Task: estimate the Stillinger-Weber (force field) result for CdZnSSe in Cm (under an applied pressure of 1.5 GPa).
Answer: volume 23.3 Å³ per atom

Task: estimate the HSE06 result for MgScTa in I4mm.
Answer: volume 21.0 Å³ per atom